## langasite-type Ba3Ga3NbSi2O14
r2SCAN results
remark: signs depend on the cell's orientation
second-harmonic coefficient (d11): -1.29 pm/V

## Mg2ZnTeO6 [R3]
r2SCAN results
remark: signs depend on the cell's orientation
second-harmonic coefficient (d33): -2.61 pm/V
second-harmonic coefficient (d11): 1.32 pm/V
second-harmonic coefficient (d31): -0.96 pm/V
second-harmonic coefficient (d22): 0.68 pm/V

## SiPN3 [P21]
r2SCAN results
remark: signs depend on the cell's orientation
second-harmonic coefficient (d23): -2.20 pm/V
second-harmonic coefficient (d22): 1.99 pm/V
second-harmonic coefficient (d16): -1.27 pm/V
second-harmonic coefficient (d14): -0.02 pm/V

## 4H-SnSe2 [P63mc]
r2SCAN results
remark: signs depend on the cell's orientation
second-harmonic coefficient (d31): -47.6 pm/V
second-harmonic coefficient (d33): -14.1 pm/V